Simulation summary

Task: estimate the DD-r2SCAN result for vanadium substituting for silicon paired with a silicon-site vacancy in 4H-SiC (P63mc, No. 186) (on the hexagonal site of Si and the quasi-cubic site of Si, net spin 1 μB at charge -2 and 0 μB at charge -3) (remark: the spin is unsure; may be a broken-symmetry spin state).
Answer: generalized coordinate change ΔQ, charge states -2/-3 1.02 amu^½ Å and maximum atomic displacement between charge states -2 and -3 0.11 Å